Formula	Space group	Case	Method	Remark	Result
MoP	P-6m2, hexagonal	freestanding 0.8-nm-thick (0001)-oriented thin film, 5 atomic planes, Mo termination on each side, ordered F adsorption on the top surface at 5.5 atoms nm⁻², [11-20] transport at 300 K	PBEsol + non-self-consistent spin-orbit coupling on rescaled r²SCAN geometries	not checked against measurements	ballistic conductance per width 6.94 G₀/nm; ballistic conductance per cross-sectional area 0.681 ×10¹⁵ S/m²; ratio to the bulk's ballistic conductance per area 1.09; ratio to the bulk's conductivity (at the same constant relaxation time) 0.468
Al3Sc	Pm-3m, cubic	freestanding 0.71-nm-thick (111)-oriented thin film, 3 atomic layers thick, top surface covered by an ordered chlorine overlayer at 3.5 atoms nm⁻², T = 300 K, current ∥ [1-21]	RPBE on rescaled r²SCAN geometries	not checked against measurements	ballistic conductance per width 2.88 G₀/nm; ballistic conductance per cross-sectional area 0.312 ×10¹⁵ S/m²; ratio to the bulk's ballistic conductance per area 0.561; ratio to the bulk's conductivity (at the same constant relaxation time) 0.210; ratio to the clean film's ballistic conductance (along the same crystal direction) 0.889
Ru2Si	Pnma, orthorhombic	freestanding 0.4-nm-thick (010)-oriented thin film, [100] transport, 2 ML slab, 300 K	PBEsol on rescaled r²SCAN geometries	not checked against measurements; very sensitive to the Fermi level	ballistic conductance per width 2.87 G₀/nm; ballistic conductance per cross-sectional area 0.557 ×10¹⁵ S/m²; ratio to the bulk's ballistic conductance per area 1.08; ratio to the bulk's conductivity (at the same constant relaxation time) 1.12
Ag	Fm-3m	free-standing 1.19 nm thick (111) film, 5 atomic layers, 300 K, current along [1-21]	PBEsol + non-self-consistent spin-orbit coupling on rescaled r²SCAN geometries	not checked against measurements	ballistic conductance per width (Fermi level shifted by -0.2 eV) 13.0 G₀/nm; ballistic conductance per width (Fermi level shifted by -0.1 eV) 13.0 G₀/nm; ballistic conductance per width (Fermi level shifted by +0.1 eV) 13.3 G₀/nm; ballistic conductance per width (Fermi level shifted by +0.2 eV) 13.5 G₀/nm
Cu	Fm-3m, cubic	freestanding 3.1-nm-thick (111)-oriented thin film, 15 atomic layers thick, top surface covered by an ordered hydrogen overlayer at 9 atoms nm⁻², T = 300 K, current ∥ [1-21]	PBEsol on rescaled r²SCAN geometries	not checked against measurements	ballistic conductance per width (Fermi level shifted by -0.2 eV) 37.2 G₀/nm; ballistic conductance per width (Fermi level shifted by -0.1 eV) 36.5 G₀/nm; ballistic conductance per width (Fermi level shifted by +0.1 eV) 34.8 G₀/nm; ballistic conductance per width (Fermi level shifted by +0.2 eV) 34.4 G₀/nm
Mo	Im-3m, cubic	freestanding 1.78-nm-thick (110)-oriented thin film, 8 atomic layers thick, top surface covered by an ordered fluorine overlayer at 7.1 atoms nm⁻², T = 300 K, current ∥ [001]	RPBE on rescaled r²SCAN geometries	not checked against measurements	ballistic conductance per width (Fermi level shifted by -0.2 eV) 23.7 G₀/nm; ballistic conductance per width (Fermi level shifted by -0.1 eV) 24.3 G₀/nm; ballistic conductance per width (Fermi level shifted by +0.1 eV) 23.8 G₀/nm; ballistic conductance per width (Fermi level shifted by +0.2 eV) 25.0 G₀/nm
Rh	Fm-3m, cubic	freestanding 0.66-nm-thick (111)-oriented thin film, [1-21] transport, 3 ML slab, 300 K	RPBE on rescaled r²SCAN geometries	not checked against measurements	ballistic conductance per width (Fermi level shifted by -0.2 eV) 18.0 G₀/nm; ballistic conductance per width (Fermi level shifted by -0.1 eV) 18.0 G₀/nm; ballistic conductance per width (Fermi level shifted by +0.1 eV) 16.5 G₀/nm; ballistic conductance per width (Fermi level shifted by +0.2 eV) 17.1 G₀/nm
Os	P6_3/mmc, hexagonal	freestanding 4.97-nm-thick (0001)-oriented thin film, [1-100] transport, 23 ML slab, 300 K	PBEsol + non-self-consistent spin-orbit coupling on rescaled r²SCAN geometries	not checked against measurements	ballistic conductance per width 72.7 G₀/nm; ballistic conductance per cross-sectional area 1.14 ×10¹⁵ S/m²; ratio to the bulk's ballistic conductance per area 1.04; ratio to the bulk's conductivity (at the same constant relaxation time) 0.971
NiAl	Pm-3m, cubic	freestanding 4.05-nm-thick (110)-oriented thin film, [1-10] transport, 20 ML slab, 300 K	r2SCAN	not checked against measurements	ballistic conductance per width (Fermi level shifted by -0.2 eV) 47.3 G₀/nm; ballistic conductance per width (Fermi level shifted by -0.1 eV) 46.0 G₀/nm; ballistic conductance per width (Fermi level shifted by +0.1 eV) 46.1 G₀/nm; ballistic conductance per width (Fermi level shifted by +0.2 eV) 45.6 G₀/nm
NiSi	Pnma, orthorhombic	freestanding 2.34-nm-thick (010)-oriented thin film, [100] transport, 14 ML slab, 300 K	r2SCAN	not checked against measurements	ballistic conductance per width 17.0 G₀/nm; ballistic conductance per cross-sectional area 0.564 ×10¹⁵ S/m²; ratio to the bulk's ballistic conductance per area 0.871; ratio to the bulk's conductivity (at the same constant relaxation time) 0.701
Ir	Fm-3m	free-standing 1.09 nm thick (110) film, 8 atomic layers, with 9.5 F atoms/nm² adsorbed in an ordered layer on the top face, 300 K, current along [1-10]	r2SCAN	not checked against measurements; magnetic here, unlike the bulk, perhaps spuriously; functionals differ widely on its moments	ballistic conductance per width 17.8 G₀/nm; ballistic conductance per cross-sectional area 1.27 ×10¹⁵ S/m²; ratio to the bulk's ballistic conductance per area 0.633; ratio to the bulk's conductivity (at the same constant relaxation time) 0.459; share of the ballistic conductance in the majority spin channel 52 %
IrAl	Pm-3m, cubic	freestanding 4.02-nm-thick (110)-oriented thin film, [001] transport, 19 ML slab, 300 K	PBEsol + non-self-consistent spin-orbit coupling on rescaled r²SCAN geometries	not checked against measurements	ballistic conductance per width (Fermi level shifted by -0.2 eV) 20.3 G₀/nm; ballistic conductance per width (Fermi level shifted by -0.1 eV) 19.6 G₀/nm; ballistic conductance per width (Fermi level shifted by +0.1 eV) 20.1 G₀/nm; ballistic conductance per width (Fermi level shifted by +0.2 eV) 23.8 G₀/nm
Co	P63/mmc	free-standing 0.2 nm thick (0001) film, 1 atomic layer, 300 K, current along [11-20]	RPBE on rescaled PBEsol geometries	not checked against measurements	ballistic conductance per width 7.88 G₀/nm; ballistic conductance per cross-sectional area 3.01 ×10¹⁵ S/m²; ratio to the bulk's ballistic conductance per area 2.82; ratio to the bulk's conductivity (at the same constant relaxation time) 2.98; share of the ballistic conductance in the majority spin channel 22 %
CoSi2	Fm-3m, cubic	freestanding 0.61-nm-thick (111)-oriented thin film, atomic layers: 6, termination: Si on Co (both surfaces), as-cut outer layer spacing: 0.77 Å, adsorbate: F (ordered, top surface), coverage: 8.2 atoms/nm², temperature: 300 K, current direction: [1-21]	PBEsol on rescaled r²SCAN geometries	not checked against measurements	ballistic conductance per width (Fermi level shifted by -0.2 eV) 5.53 G₀/nm; ballistic conductance per width (Fermi level shifted by -0.1 eV) 4.84 G₀/nm; ballistic conductance per width (Fermi level shifted by +0.1 eV) 4.85 G₀/nm; ballistic conductance per width (Fermi level shifted by +0.2 eV) 5.26 G₀/nm
NbAs	I41md	free-standing 1.77 nm thick (001) film, 12 atomic layers, unlike faces with the top one Nb-terminated, 300 K, current along the less conductive in-plane <100> axis	r2SCAN	not checked against measurements; magnetic here, unlike the bulk, perhaps spuriously	ballistic conductance per width (Fermi level shifted by -0.2 eV) 7.84 G₀/nm; ballistic conductance per width (Fermi level shifted by -0.1 eV) 7.00 G₀/nm; ballistic conductance per width (Fermi level shifted by +0.1 eV) 4.21 G₀/nm; ballistic conductance per width (Fermi level shifted by +0.2 eV) 4.63 G₀/nm
WC	P-6m2, hexagonal	freestanding 1.75-nm-thick (11-20)-oriented thin film, [0001] transport, 12 ML slab, 300 K	PBEsol on rescaled r²SCAN geometries	not checked against measurements; functionals differ widely on its moments	ballistic conductance per width 8.32 G₀/nm; ballistic conductance per cross-sectional area 0.370 ×10¹⁵ S/m²; ratio to the bulk's ballistic conductance per area 1.51; ratio to the bulk's conductivity (at the same constant relaxation time) 1.03
RuAl	Pm-3m, cubic	freestanding 0.63-nm-thick (110)-oriented thin film, [1-10] transport, 3 ML slab, 300 K	PBEsol on rescaled r²SCAN geometries	not checked against measurements	ballistic conductance per width (Fermi level shifted by -0.2 eV) 7.64 G₀/nm; ballistic conductance per width (Fermi level shifted by -0.1 eV) 7.34 G₀/nm; ballistic conductance per width (Fermi level shifted by +0.1 eV) 7.30 G₀/nm; ballistic conductance per width (Fermi level shifted by +0.2 eV) 7.09 G₀/nm
W	Im-3m	free-standing 0.48 nm thick (100) film, 3 atomic layers, 300 K, current along [001]	PBEsol on rescaled r²SCAN geometries	not checked against measurements; functionals differ widely on its moments	ballistic conductance per width (Fermi level shifted by -0.2 eV) 10.1 G₀/nm; ballistic conductance per width (Fermi level shifted by -0.1 eV) 12.1 G₀/nm; ballistic conductance per width (Fermi level shifted by +0.1 eV) 13.5 G₀/nm; ballistic conductance per width (Fermi level shifted by +0.2 eV) 13.8 G₀/nm
Pd2Si	P-62m, hexagonal	freestanding 0.65-nm-thick (11-20)-oriented thin film, 10 atomic layers thick, different top and bottom surfaces, top Pd-terminated and truncated 0.44 Å above the next Pd layer down, conduction along [1-100] at 300 K	PBEsol on rescaled r²SCAN geometries	not checked against measurements	ballistic conductance per width 3.67 G₀/nm; ballistic conductance per cross-sectional area 0.442 ×10¹⁵ S/m²; ratio to the bulk's ballistic conductance per area 1.28; ratio to the bulk's conductivity (at the same constant relaxation time) 0.832
Al	Fm-3m, cubic	freestanding 1.15-nm-thick (111)-oriented thin film, 5 atomic layers thick, top surface covered by an ordered nitrogen overlayer at 7.3 atoms nm⁻², T = 300 K, current ∥ [1-21]	RPBE on rescaled r²SCAN geometries	not checked against measurements	ballistic conductance per width (Fermi level shifted by -0.2 eV) 11.1 G₀/nm; ballistic conductance per width (Fermi level shifted by -0.1 eV) 12.1 G₀/nm; ballistic conductance per width (Fermi level shifted by +0.1 eV) 12.6 G₀/nm; ballistic conductance per width (Fermi level shifted by +0.2 eV) 12.0 G₀/nm
TaP	I4_1md, tetragonal	freestanding 0.66-nm-thick (100)-oriented thin film, [010] transport, 4 ML slab, 300 K	RPBE on rescaled r²SCAN geometries	not checked against measurements	ballistic conductance per width 3.12 G₀/nm; ballistic conductance per cross-sectional area 0.360 ×10¹⁵ S/m²; ratio to the bulk's ballistic conductance per area 7.15; ratio to the bulk's conductivity (at the same constant relaxation time) 3.77
TiSi	Pnma, orthorhombic	freestanding 0.33-nm-thick (100)-oriented thin film, [010] transport at 300 K, 4 atomic layers, two Ti-terminated surfaces with an as-cut outer Ti–Si interlayer distance of 0.86 Å	RPBE on rescaled r²SCAN geometries	not checked against measurements; very sensitive to the Fermi level	ballistic conductance per width (Fermi level shifted by -0.2 eV) 2.92 G₀/nm; ballistic conductance per width (Fermi level shifted by -0.1 eV) 2.13 G₀/nm; ballistic conductance per width (Fermi level shifted by +0.1 eV) 1.21 G₀/nm; ballistic conductance per width (Fermi level shifted by +0.2 eV) 2.33 G₀/nm
TiSi2	Fddd, orthorhombic	freestanding 1.07-nm-thick (001)-oriented thin film, short axis a, long axis c, 5 layers of atoms, ordered F adsorption on the top surface only, areal density 5.1 at./nm², temperature 300 K, transport direction [100]	r2SCAN	not checked against measurements	ballistic conductance per width (Fermi level shifted by -0.2 eV) 6.72 G₀/nm; ballistic conductance per width (Fermi level shifted by -0.1 eV) 5.69 G₀/nm; ballistic conductance per width (Fermi level shifted by +0.1 eV) 5.63 G₀/nm; ballistic conductance per width (Fermi level shifted by +0.2 eV) 6.65 G₀/nm
Nb	Im-3m, cubic	freestanding 2.99-nm-thick (100)-oriented thin film, [011] transport, 18 ML slab, 300 K	RPBE on rescaled r²SCAN geometries	not checked against measurements	ballistic conductance per width 51.0 G₀/nm; ballistic conductance per cross-sectional area 1.31 ×10¹⁵ S/m²; ratio to the bulk's ballistic conductance per area 0.716; ratio to the bulk's conductivity (at the same constant relaxation time) 0.622
CuAl2	I4/mcm	free-standing 1.84 nm thick (110) film, 17 atomic layers, both faces Al-terminated and cut 1.35 Å above the next Al layer, with 4.9 H atoms/nm² adsorbed in an ordered layer on the top face, 300 K, current along [001]	r2SCAN	not checked against measurements	ballistic conductance per width 15.9 G₀/nm; ballistic conductance per cross-sectional area 0.669 ×10¹⁵ S/m²; ratio to the bulk's ballistic conductance per area 0.600; ratio to the bulk's conductivity (at the same constant relaxation time) 0.445; ratio to the clean film's ballistic conductance (along the same crystal direction) 0.815
Ru	P6_3/mmc, hexagonal	freestanding 0.23-nm-thick (10-10)-oriented thin film, conduction along [0001] at 300 K, 2 layers of atoms, each face ending in Ru and cut 0.78 Å above the layer beneath	RPBE on rescaled r²SCAN geometries	not checked against measurements; the relaxation wasn't fully converged	ballistic conductance per width 6.00 G₀/nm; ballistic conductance per cross-sectional area 1.96 ×10¹⁵ S/m²; ratio to the bulk's ballistic conductance per area 1.19; ratio to the bulk's conductivity (at the same constant relaxation time) 0.729; share of the ballistic conductance in the majority spin channel 48 %
Al3Ti	I4/mmm	free-standing 0.64 nm thick (001) film, D022 structure, 3 atomic layers, both faces Al-terminated, 300 K, current along [010]	RPBE on rescaled r²SCAN geometries	not checked against measurements	ballistic conductance per width 4.97 G₀/nm; ballistic conductance per cross-sectional area 0.592 ×10¹⁵ S/m²; ratio to the bulk's ballistic conductance per area 1.10; ratio to the bulk's conductivity (at the same constant relaxation time) 1.05
MoSi2	I4/mmm	free-standing 1.19 nm thick (101) film, 12 atomic layers, both faces Si-terminated and cut 0.99 Å above the next Mo layer, 300 K, current along [010]	PBEsol + non-self-consistent spin-orbit coupling on rescaled r²SCAN geometries	not checked against measurements	ballistic conductance per width 7.52 G₀/nm; ballistic conductance per cross-sectional area 0.493 ×10¹⁵ S/m²; ratio to the bulk's ballistic conductance per area 4.21; ratio to the bulk's conductivity (at the same constant relaxation time) 2.62
PtAl	P213	free-standing 0.98 nm thick (100) film, 8 atomic layers, both faces Al/Pt-terminated and cut 0.92 Å above the next Al/Pt layer, 300 K, current along the less conductive in-plane <100> axis	RPBE on rescaled r²SCAN geometries	not checked against measurements	ballistic conductance per width 5.23 G₀/nm; ballistic conductance per cross-sectional area 0.410 ×10¹⁵ S/m²; ratio to the bulk's ballistic conductance per area 1.77; ratio to the bulk's conductivity (at the same constant relaxation time) 1.65
Au	Fm-3m, cubic	freestanding 2.38-nm-thick (111)-oriented thin film, [10-1] transport, 10 ML slab, 300 K	PBEsol on rescaled r²SCAN geometries	not checked against measurements	ballistic conductance per width 28.1 G₀/nm; ballistic conductance per cross-sectional area 0.924 ×10¹⁵ S/m²; ratio to the bulk's ballistic conductance per area 1.01; ratio to the bulk's conductivity (at the same constant relaxation time) 0.960
CoSi	P2_13, cubic	freestanding 2.41-nm-thick (100)-oriented thin film, 44-atomic-layer slab, Co/Si termination on both sides, each cleaved 0.87 Å above the next Co/Si layer, in-plane current along the less conductive <100> direction at 300 K	PBEsol + non-self-consistent spin-orbit coupling on rescaled r²SCAN geometries	not checked against measurements; functionals differ widely on its moments	ballistic conductance per width 5.42 G₀/nm; ballistic conductance per cross-sectional area 0.174 ×10¹⁵ S/m²; ratio to the bulk's ballistic conductance per area 2.34; ratio to the bulk's conductivity (at the same constant relaxation time) 1.94
CoAl	Pm-3m	free-standing 1.2 nm thick (110) film, 6 atomic layers, with 8.9 H atoms/nm² adsorbed in an ordered layer on the top face, 300 K, current along [001]	r²SCAN on rescaled PBEsol geometries	not checked against measurements	ballistic conductance per width 9.07 G₀/nm; ballistic conductance per cross-sectional area 0.587 ×10¹⁵ S/m²; ratio to the bulk's ballistic conductance per area 1.41; ratio to the bulk's conductivity (at the same constant relaxation time) 1.11; ratio to the clean film's ballistic conductance (along the same crystal direction) 0.857